Computed values

Within r2SCAN meta-GGA, Cd2MgO3 (space group #36) is found to have a largest phonon frequency in the Brillouin zone of 601 cm-1, an ωLO,max at Γ of 601 cm-1, a phonon band center of 305 cm-1, a Debye temperature θD from the average phonon frequency of 585 K, a largest gap in the phonon spectrum of 45 cm-1 and a zero-point energy of 56.7 meV per atom.